{"compound": "Pt7Pd", "space_group": "Fm-3m", "system": "Ag substituting for Pt (next to 12 Pt), 1 in 28", "method": "MS-B86bl", "remark": "doubtful: it includes the strain energy of another functional's geometry", "ΔE_sub [eV]": 0.4}